Calculated properties

rev-vdW-DF2//r2SCAN+rVV10 run on a-Al2O3 with a surface OH coverage of 7.2 per nm², reaction SiH3Cl → SiH3* + Cl*, surface cell area 1.11 nm² (remark: r2SCAN+rVV10 missed its lab check on barriers; a lower path may exist; one patch of a glass that a learned potential made; the slab has a lower form) finished: saddle-point energy relative to the isolated reactants = 0.30 eV
r2SCAN on r2SCAN+rVV10 geometries run on organosilicate glass (SiCOH) with two methyl groups to three Si (modelled as Si27C18O45H54), reaction Si-CH3 + H2 → Si-H + CH4 of one molecule with one Si-CH3 bond, at one 1.84 Å bond picked for a low product, with the attacked Si bonded to 3 O and 1 C, and the leaving C to 3 H and 1 Si at angles of 107°, 112° and 113° to the bond (remark: barely checked against measurements; the glass is a bond-switching model; other bonds change too; probably about 0.2 eV too low, to judge by coupled cluster on molecules) finished: transition-state energy relative to the gas-phase molecule and pristine glass = 3.08 eV, activation barrier ΔE‡ referenced to the molecule's most stable precursor state at the bond = 3.00 eV
optB88-vdW//r2SCAN+rVV10 run on Cu2O(100) with a bridging OH density of 5.6 nm⁻², as a model of the native oxide on Cu, reaction O-[C4H12NSi]* + MoCl5 → O-MoCl4* + [C4H12NSi]Cl at a full inhibitor layer of bis(dimethylamino)dimethylsilane (bound by SiMe2(NMe2)2 + H* → SiC4H12N* + C2H7N; 1.4 per nm²), surface cell area 1.43 nm² (remark: not checked against measurements) finished: saddle-point energy relative to the isolated reactants = 0.19 eV, activation energy E_a referenced to the adsorbed state = 1.99 eV, reaction energy from the separated reactants to the adsorbed products = -1.19 eV, reaction energy including product desorption, relative to the separated reactants = -1.22 eV
PBE0-D3(BJ) on r2SCAN+rVV10 geometries run on hydrogenated amorphous silicon carbonitride (SiCN:H) with 39% H (modelled as Si36N22C28H54), reaction Si-N + HBr → Si-Br + H-N of one molecule with one Si-N bond, at one 1.77 Å bond picked for a low transition state, with the attacked Si bonded to 1 H, 1 N and 2 C, and the leaving N to 1 H and 2 Si at angles of 114° and 121° to the bond (remark: barely checked against measurements; the glass is a bond-switching model; probably about 0.2 eV too low, to judge by coupled cluster on molecules; the highest of 2 saddles) finished: transition-state energy relative to the gas-phase molecule and pristine glass = -0.15 eV, activation barrier ΔE‡ referenced to the molecule's most stable precursor state at the bond = 0.32 eV
rev-vdW-DF2//r2SCAN+rVV10 run on a-Ta2O5 with a surface OH coverage of 4.7 per nm², reaction [C6H6N]* + Ru(tmm)(CO)3 → [C6H6N]Ru(tmm)(CO)2* + CO (Ru(tmm)(CO)3 = tricarbonyl(trimethylenemethane)ruthenium) at a full inhibitor layer of aniline (bound by aniline + OH* → C6H6N* + H2O; 3.9 per nm²), less one molecule per cell,, surface cell area 1.27 nm² (remark: not checked against measurements; from a constrained structure, not a true saddle; one patch of a glass that a learned potential made; the slab has a lower form) finished: saddle-point energy relative to the isolated reactants = 1.93 eV, activation energy E_a referenced to the adsorbed state = 2.44 eV
ωB97M-V//r2SCAN+rVV10 run on a-SiO2 with a surface OH coverage of 4.1 per nm², reaction [C2H3O2]* + HfI4 → I* + [C2H3O2]HfI3 at a full inhibitor layer of acetic acid (bound by AcOH + OH* → C2H3O2* + H2O; 3.4 per nm²), surface cell area 1.45 nm² (remark: not checked against measurements; one patch of a glass that a learned potential made; the slab has a lower form) finished: saddle-point energy relative to the isolated reactants = 0.32 eV, activation energy E_a referenced to the adsorbed state = 2.03 eV, reaction energy from the separated reactants to the adsorbed products = -0.74 eV, reaction energy including product desorption, relative to the separated reactants = 0.21 eV
rev-vdW-DF2 on r2SCAN+rVV10 geometries run on amorphous SiO2 with one OH group to six Si (modelled as Si36O75H6), reaction Si-O + NH3 → Si-NH2 + H-O of one molecule with one Si-O bond, at one 1.64 Å bond picked for a low transition state, with the attacked Si bonded to 4 O, and the leaving O to 2 Si at an angle of 120° to the bond (remark: barely checked against measurements; the glass is a bond-switching model; probably about 0.2 eV too low, to judge by coupled cluster on molecules) finished: transition-state energy relative to the gas-phase molecule and pristine glass = 0.37 eV, activation barrier ΔE‡ referenced to the molecule's most stable precursor state at the bond = 0.92 eV
optB88-vdW//r2SCAN+rVV10 run on bare ruthenium(0001), reaction [C4H9S]* + AlMe3 → Me* + [C4H9S]AlMe2* (AlMe3 = trimethylaluminium) at a full inhibitor layer of butanethiol (bound by BuSH → C4H9S* + ½ H2; 5.7 per nm²), less one molecule per cell,, surface cell area 1.57 nm² (remark: not checked against measurements; the top may be a constrained point on the way into the layer) finished: saddle-point energy relative to the isolated reactants = -0.28 eV